Calculated properties

With ωB97X-D3(BJ), we obtain for the saddle point for the gas-phase Rh(CH₃O)F₅ + CH₃OH → Rh(CH₃O)₂F₄ + HF protonolysis reaction (on the doublet potential energy surface) a H-F distance (forming bond) of 1.10 Å and a H-F Mayer bond order (forming bond) of 0.57.

With PBEsol, we obtain for an Al monomer on Zr(0001) a distance to the nearest Zr atom (at the easiest hop's saddle) of 2.69 Å, a height above the clean surface's outermost atom (at the easiest hop's saddle) of 1.99 Å and a magnitude of its Hirshfeld spin moment (at the easiest hop's saddle) of 0.00 μB.

With HSE06 on r2SCAN geometries, we obtain for an O atom (bonded to 4 In at 2.17 to 2.42 Å) in amorphous In-Zn oxide (In:Zn = 5:1) (defect-free, quenched sample 3) (remark: such values missed their lab check; a learned potential made the glass) a quadrupole coupling C_Q of ¹⁷O of 2.79 MHz.

Calculations on the band of the Si-O stretch of OH bonded to Si (mixed with the motion of the slab's own bonds; the higher in wavenumber of 2 such; 2 modes per cell) at the reacting site after the step O-Hf(C5H5)(OH)2* + H2O → O-Hf(OH)3* + CpH (earlier: HfCp(NMe2)3 binds at O-H and loses NMe2 as HNMe2, then H2O replaces the grafted group's NMe2 with OH, releasing HNMe2 (twice)) on α-cristobalite SiO₂(101) surface with 4.9 single silanol groups per nm² (lateral cell size 1.6 nm²) with rev-vdW-DF2 (remark: such values missed their lab check in r2SCAN+rVV10; the product may have lower forms) yield a harmonic wavenumber (intensity-weighted mean) of 938 cm-1.

Calculations on interfacial Ge in the Cu(111)/Ta-TaN(0001) coincidence interface (Ta-terminated TaN, WC structure type) (one impurity atom per 0.66 nm², near-coincidence match of 4:3 surface cells, in-plane rotation 30°, misfit accommodated by straining TaN -0.6% and -0.6%) with RPBE (remark: the same calculation in r2SCAN missed its lab check; an idealized interface, with no sites tried inside the TaN; the conductor would break within itself first) yield a Rice-Wang change in the work of separation per solute atom (negative if embrittling) (solute on the Cu fracture surface) of -0.24 eV.

Calculations on the aqueous equilibrium [RhCl3(H2O)3] + Cl⁻ ⇌ [RhCl4(H2O)2]⁻ + H2O with LC-ωPBE-D3(BJ)/SMD//B3LYP-D4 with no outer waters (remark: the same calculation in ωB97M-V/SMD missed its lab check; the method's mean absolute error on like measurements is 10.4 log units) yield a log10 of the binding constant at 25 °C of 7.7.

Calculations on an Al atom (bonded to 1 F at 1.67 Å and 3 N at 1.86 to 1.89 Å; bonded to the added F; 0.9 Å into the Al0.25Ga0.75N from the interface at the metal face (0001) of Al0.25Ga0.75N) at a Ga dangling bond (backed by three N) with added F (charge 0; at the interface at the metal face (0001) of Al0.25Ga0.75N) in a stack of SiO2 on the polar faces of Al0.25Ga0.75N with HSE06 ΔSCF (remark: atoms' shifts narrowly missed their lab check; one small model of the interface; the passivant doesn't stay bonded at the defect; the defect has rebonded away from its first site; the frozen core made Al's shifts 12% off in test molecules) yield a core-level Al 2p binding-energy shift (relative to the same atom without the defect) of -1.08 eV.

Calculations on a Zn atom (bonded to 4 O; 3.84 Å from the defect) at an O vacancy holding one H (charge -1; as H on metal; the missing O was bonded to 2 In and 2 Zn; nearest metals Zn at 1.7 Å, In at 1.8 Å, Zn at 2.0 Å, In at 2.4 Å and In at 3.5 Å) in a-InGaZnO (In:Ga:Zn = 2:1:3) with r2SCAN (remark: not checked against measurements; a learned potential made the glass; it may ionize in a larger cell; metals trap two of the electrons, and in HSE06 such forms are almost never as stable as charge +1; without the cell's charged background, about 0.2 eV higher per unit of positive charge; with the core hole its sign may differ) yield an initial-state Zn 1s binding-energy shift (relative to its element's mean in the defect-free film) of -0.28 eV and an initial-state Zn 1s binding-energy shift (relative to the same atom without the defect) of 0.03 eV.

Calculations on a primary knock-on aluminum atom in AlF₃ (176-atom α-AlF₃ supercell at 0 K, 6-fold F-coordinated recoil atom, v ∥ [1 -0.14 -0.86 -0.18], 22° to the nearest bond, b = 0.5 Å for the F atom 4.1 Å ahead) with r2SCAN molecular dynamics yield a greatest kinetic energy of any other atom (after a recoil of 11.9 eV) of 4.8 eV, a greatest kinetic energy of any other atom (after a recoil of 17.2 eV) of 7.3 eV, a greatest kinetic energy of any other atom (after a recoil of 20.6 eV) of 8.9 eV, a greatest kinetic energy of any other atom (after a recoil of 24.8 eV) of 10.6 eV, a greatest kinetic energy of any other atom (after a recoil of 29.7 eV) of 12.8 eV and a greatest kinetic energy of any other atom (after a recoil of 35.7 eV) of 15.2 eV.

With r2SCAN, we obtain for substitutional cobalt on the lead site in orthorhombic perovskite PbZrO₃ [Pbam, orthorhombic] (site 4g, CN = 4 (O), d_avg = 2.50 Å) a local moment on the Co atom (charge -2, in its PAW sphere) of 1.34 μB.

With r2SCAN, we obtain for substitutional fluorine on the oxygen site in wurtzite BeO (total magnetic moment 1 μB for q = -2 and 0 μB for q = -3, metastable configuration at q = -3) (remark: one charge is never the lowest (negative U); such energies were too low in their lab check) a vertical photoionization energy (electron release from charge -3) of 1.99 eV and a vertical emission energy if radiative (hole capture at charge -3) of 6.56 eV.

With transition-state theory with Eckart tunneling on ωB97M-V//ωB97X-D3(BJ), we obtain for the bimolecular oxidative-addition reaction between MoCl₄(g) and Cl₂(g) producing MoCl₆(g) (remark: this method missed its lab check on rates; needs a change of spin, so may be far slower; may be far slower at low pressure; a path in another spin may be far faster) a log10 of the rate constant in cm³ molecule⁻¹ s⁻¹ (100 °C, triplet path, high-pressure limit) of -27.4, a log10 of the rate constant in cm³ molecule⁻¹ s⁻¹ (200 °C, triplet path, high-pressure limit) of -24.5, a log10 of the rate constant in cm³ molecule⁻¹ s⁻¹ (300 °C, triplet path, high-pressure limit) of -22.5 and a log10 of the rate constant in cm³ molecule⁻¹ s⁻¹ (400 °C, triplet path, high-pressure limit) of -21.0.

With HSE06 on r2SCAN geometries, we obtain for lithium interstitial at the In-core 90-degree Shockley partial in InP [F4̄3m, cubic] (Burgers vector 1/6⟨112⟩, line along ⟨110⟩, glide plane (111), core structure: glide set, with the double-period reconstruction, one defect per 16.7 Å of line) (remark: the same calculation in r2SCAN missed its lab check in Si; includes the potential of a charged line, which depends on the cell) a binding energy to the dislocation (positive if they attract, charge +1) of 0.37 eV.

Calculations on interstitial Na at the Zn core of the 30° Shockley partial in ZnTe [F-43m] (Burgers vector 1/6⟨112⟩, line along ⟨110⟩, glide plane (111), core structure: glide set, unreconstructed, one defect per 17.3 Å of line) with r2SCAN yield a distance from Na to its nearest atom (at the core, charge -1) of 2.98 Å, a Löwdin charge of Na (at the core, charge -1) of 0.58 e, a distance of its best site from the core's centre (charge -1) of 0.5 Å and an excess Voronoi volume of its best site in the clean core (charge -1) of 5.4 %.

Calculations on an O atom (neighbours Zn at 1.92 Å (which has 4 O), Zn at 1.92 Å (4 O), Zn at 1.96 Å (4 O), In at 2.15 Å (6 O); 2.64 Å from the defect) at an O vacancy (charge +2; the missing O was bonded to 1 Ga and 2 Zn; nearest metals Zn at 2.3 Å, Zn at 2.4 Å, Ga at 2.5 Å, Zn at 2.9 Å and Ga at 3.0 Å) in a-InGaZnO (In:Ga:Zn = 1:3:6) with LAK with a full core hole on r2SCAN geometries (remark: such values missed their lab check; a learned potential made the glass) yield a shift of the onset of the O K-edge absorption (relative to the same atom without the defect) of -0.33 eV and a shift of the centroid of the O K-edge absorption (relative to the same atom without the defect) of -0.04 eV.

With RPBE//rev-vdW-DF2, we obtain for Pt(111) with adsorbed Pt(CH₃)₂(CO)₂ (remark: the same calculation in rev-vdW-DF2 missed its lab check) an adsorption energy (negative if bound) of -1.11 eV and a formation energy (against Pt(s), CH4(g), H2O(g) and H2(g)) of 5.03 eV.

Calculations on interstitial tantalum in 4H-SiC (4H polytype, charge +2, spin 1/2, about Cs symmetry, nucleus: C with 4 Si at 1.77 to 1.90 Å, 4.09 Å from the atom with the most spin, mean of 2 alike) with r2SCAN on HSE06 geometries (remark: in a test radical the isotropic part was over 25% off the all-electron value) yield an isotropic ¹³C hyperfine coupling a of 11.8 MHz and an axial ¹³C hyperfine coupling b (A∥ = a + 2b) of 1.43 MHz.

With HSE06, we obtain for substitutional tantalum on the zirconium site adjacent to an oxygen interstitial in monoclinic ZrO₂ [P2₁/c, monoclinic] (charge 0, spin 1/2, about C1 symmetry, nucleus: O with 3 Zr at 2.04 to 2.18 Å, 2.56 Å from the atom with the most spin) (remark: this charge is never the stable one) a principal ¹⁷O hyperfine value (smallest in size) of -2.12 MHz, a principal ¹⁷O hyperfine value (middle in size) of -2.18 MHz, a principal ¹⁷O hyperfine value (largest in size) of -17.4 MHz and a core-polarization part of the isotropic ¹⁷O hyperfine coupling of 4.03 MHz.

With r2SCAN, we obtain for interstitial H in non-crystalline In-Sn oxide of metal ratio In:Sn = 5:1 (remark: a learned potential made the glass; probably too shallow; leaves out levels buried in the valence band) a standard deviation over sites of the filled Kohn-Sham level of H (charge -1) of 0.20 eV.

With r2SCAN, we obtain for an In atom (bonded to 4 O; 3.96 Å from the defect) at an O vacancy (charge +2; the missing O was bonded to 1 In, 1 Ga and 1 Zn; nearest metals Zn at 1.8 Å, In at 2.3 Å, Ga at 2.5 Å, Ga at 3.5 Å and In at 4.0 Å) in amorphous InGaZnO4 of low density (5.24 g/cm³) (remark: not checked against measurements; a learned potential made the glass; includes a lasting rearrangement of the glass; without the cell's charged background, about 0.2 eV higher per unit of positive charge; with the core hole its sign may differ) an initial-state In 1s binding-energy shift (relative to its element's mean in the defect-free film) of 0.51 eV and an initial-state In 1s binding-energy shift (relative to the same atom without the defect) of 0.17 eV.

Calculations on substitutional zirconium on the yttrium site adjacent to an yttrium vacancy defect in C-type Y₂O₃ (charge -1, spin 1/2, on the Y site with 6 O at a mean 2.28 Å and the Y site with 6 O at a mean 2.28 Å, about C1 symmetry, nucleus: O with 3 Y at 2.15 to 2.20 Å, 3.19 Å from the atom with the most spin) with HSE06 (remark: this charge is never the stable one) yield an isotropic ¹⁷O hyperfine coupling a of -3.15 MHz, an axial ¹⁷O hyperfine coupling b (A∥ = a + 2b) of -3.92 MHz, a quadrupole coupling eQVzz/h of ¹⁷O of -1.43 MHz, a field-gradient asymmetry η of 0.09, a net spin on the atom (in its Voronoi cell) of 0.022 electrons and a net s spin on the atom (in its PAW sphere) of 0.001 electrons.

With r2SCAN ΔSCF, we obtain for an O atom (neighbours Ga at 1.88 Å (which has 5 O), In at 2.01 Å (4 O), In at 2.09 Å (6 O)) in amorphous InGaO_x (In/Ga = 1/5) (quenched, defect-free, sample ID 7) (remark: not checked against measurements; a learned potential made the glass) a core-level O 1s binding-energy shift (relative to its element's mean in the defect-free film) of 0.01 eV.

With r2SCAN + harmonic transition-state theory, we obtain for carbon diffusing interstitially in WN [Pm3̄m, cubic] (C kicks out N and occupies its site during migration, P_CH₄ = P_H₂ = 1 bar, extrapolated from infinite dilution, ignoring compound phases) (remark: not checked against measurements; a lower path may have been missed; reaching this path from the most stable site may cost more) a log10 of the permeability in atoms/(m s) (100 °C) of -63.8 and a log10 of the permeability in atoms/(m s) (400 °C) of -22.8.

Calculations on the band of the bend of NH bonded to C and two Cu (the 2nd highest in wavenumber of 4 such; one mode per cell) at the reacting site after the step aniline → NHPh* + H* (aniline dissociates at a bond to H) on pristine Cu(111) (lateral cell size 0.9 nm²) with r2SCAN+rVV10 (remark: not checked against measurements; the product may have lower forms) yield an infrared intensity (per cell, field normal to the surface) of 5.9 km/mol.

Calculations on Mo-site Lu in free-standing 2H-MoS₂ single layer with r2SCAN+rVV10 (remark: a further charge may be stable) yield a most stable charge with Fermi level in mid gap of -1 e.

Calculations on the aqueous cleavage of the Sn-O bond of SnF3-OSi(OH)3 (a cluster model of a silicate of Sn) by HF (3 further explicit waters, etchant at 1 mol/L, a path on which the metal first binds the new group) with ωB97M-V/SMD//B3LYP-D4 (remark: this method missed its lab check; the metal has fewer neighbors than in many solids, so may react far more easily than its film; the metal may hold too few waters; ωB97M-V's barriers on metals are below measured ones; forms with a further bridge, which can be much lower, were left out) yield a gas-phase electronic part of the Gibbs energy barrier at 25 °C of -36.1 kJ/mol, a continuum solvation part of the Gibbs energy barrier at 25 °C of 76.6 kJ/mol, a zero-point part of the Gibbs energy barrier at 25 °C of 6.4 kJ/mol, a thermal enthalpy part of the Gibbs energy barrier at 25 °C of -2.2 kJ/mol and an entropic (-TΔS) part of the Gibbs energy barrier at 25 °C of 6.1 kJ/mol.

With HSE06, we obtain for substitutional cerium on the tungsten site in WO₃ [P2₁/c, monoclinic] (using elemental reference phases for the atomic chemical potentials) (remark: a hybrid suits this metal reservoir poorly; not checked against measurements) a formation energy with Fermi level in mid gap of 0.20 eV, a most stable charge with Fermi level in mid gap of -2 e, a formation energy with Fermi level at valence band top (charge +2) of -1.90 eV, a formation energy with Fermi level at valence band top (charge 0) of 0.41 eV and a formation energy with Fermi level at valence band top (charge -2) of 3.37 eV.

Calculations on the reaction Co(Me-amd)2* → Co(Me-amd)* + Me-amd* on Si-terminated CoSi2(111) precovered with 2.0 Me-amd per nm² (1.49 nm² cell, Me-amd: N,N'-dimethylacetamidinate) with RPBE//rev-vdW-DF2 (remark: the layer rearranges into a higher form than its reference, and a lower one may exist; no saddle was found on the path; the reactant is unbound in this method, so this means little) yield an energy of the proposed path's top above the adsorbed reactant of 0.17 eV.

With RPBE-D3//r2SCAN+rVV10, we obtain for RuCp2 adsorbed on bare tetragonal SrTiO3(001), SrO-ended (adsorbed as the whole molecule, 0.83 per square nanometre) (remark: not checked against measurements; the real surface's reconstruction is left out) an adsorption energy (negative if bound) of -1.21 eV.

With r2SCAN ΔSCF on r2SCAN+rVV10 geometries, we obtain for a Cl atom (bonded to Hf, and to Zn of the surface; one of 2 alike) of intact adsorbed HfCl4 on bare zinc-blende ZnS(110) (surface concentration Γ = 0.82 nm⁻²) (remark: not checked against measurements) a core-level Cl 2p3/2 binding-energy shift (relative to Cl bonded to Hf in gaseous HfCl4) of -1.77 eV, an initial-state part of the Cl 2p3/2 shift (relative to Cl bonded to Hf in gaseous HfCl4) of -0.21 eV and a final-state (screening) part of the Cl 2p3/2 shift (relative to Cl bonded to Hf in gaseous HfCl4) of -1.56 eV.

With harmonic transition-state theory on rev-vdW-DF2, we obtain for adsorbed Al(C₂H₅)₂ splitting into adsorbed Al(C₂H₅) and C₂H₅ on θ-CuAl₂(101) (Al/Cu-terminated) (remark: this method missed its lab check on barriers) a log10 of the forward rate constant in s⁻¹ (200 °C) of 7.8, a log10 of the forward rate constant in s⁻¹ (300 °C) of 8.5, a log10 of the forward rate constant in s⁻¹ (400 °C) of 9.0 and a log10 of the backward rate constant in s⁻¹ (300 °C, per site at unit coverages) of 7.3.

Calculations on substitutional beryllium on the aluminum site adjacent to substitutional scandium on the aluminum site in AlN (charge 0, spin 1/2, about C1 symmetry, nucleus: Al with 4 N at 1.87 to 1.90 Å, 1.88 Å from the atom with the most spin, the higher in isotropic coupling's size of 2 such) with HSE06 (remark: the isotropic part lacks core polarization) yield a principal ²⁷Al hyperfine value (smallest in size) of -25.6 MHz, a principal ²⁷Al hyperfine value (middle in size) of -28.4 MHz and a principal ²⁷Al hyperfine value (largest in size) of -29.2 MHz.